DFT results

| crystal | symmetry | system | method | remark | result |
|---|---|---|---|---|---|
| marcasite-type ruthenium diarsenide | - | ε_biax = +2.4% in the (001) plane | PBEsol | - | maximum first-shell bond length around arsenic 2.559 Å; (001) out-of-plane strain -1.170 % |
| Sn3GeSi2N8 | Pm | +1.5% uniaxial strain along [010], other dimensions held | HSE06@PBE | - | calculated minimum direct band gap 2.256 eV |
| O7V3Zn | R-3 | - | PBE+U | - | largest on-site spin moment 1.000 μ_B |
| NbSSe | P-3m1 | - | r2SCAN+rVV10 | doubtful: it includes the strain energy of another functional's geometry | heat of formation -1.1 eV/atom |
| CaMnO2 | C2/m | -2.4% biaxial strain in the (001) plane, other dimensions held | rigid-ion Morse (force field) | - | energy difference ΔE with respect to the unstrained lattice 13.07 meV atom⁻¹; half-trace of the in-plane stress tensor (compression negative) -7.511 GPa |
| CdNaSb | Pnma | ε_biax = +1.2% in the (100) plane | PBEsol | - | energy difference ΔE with respect to the unstrained lattice 1.825 meV atom⁻¹; half-trace of the in-plane stress tensor (compression negative) 0.929 GPa |
| BrINbO | - | isolated sheet, -1.5% in-plane biaxial strain | HSE06@PBE | - | ionisation energy 5.6 eV |
| ordered GaTe0.25Se0.5S0.25 | P3m1 | ε_biax = -1.2% in the (0001) plane | RPBE+D3 | - | energy difference ΔE with respect to the unstrained lattice 2.533 meV atom⁻¹; half-trace of the in-plane stress tensor (compression negative) -1.269 GPa |
| MgBi2TiO6 | R-3 | - | PBEsol | - | heat of formation -2.2 eV/atom |
| CaClNSr | R3m | ε_biax = +3.6% in the (0001) plane | PBE | - | energy difference ΔE with respect to the unstrained lattice 20.07 meV atom⁻¹; half-trace of the in-plane stress tensor (compression negative) 3.980 GPa |
| As7K2Ni12 | P-6 | - | PBE | - | heat of formation -0.3 eV/atom |
| Al4F3N3 | C2 | - | HSE06@PBE | - | calculated bandgap 4.3 eV |
| GeSi2C2Sn | Cm | +0.5% uniaxial strain along [010] | PET-OMAD-S (machine-learned potential) | - | cell volume per atom 15 Å^3/atom |
| SnSi5C6 | P3m1 | -1.2% biaxial strain in the (0001) plane | PBE | - | CBM effective mass 0.49 m₀ |
| BrINi | R3m | - | PBE | - | CBM effective mass 1.88 m₀ |
| NiAs-type molybdenum mononitride | - | +1% uniaxial strain parallel to [0001] | MACE-MPA-0 (machine-learned potential) | without LO-TO splitting | highest-frequency Γ mode without LO–TO splitting 372 1/cm |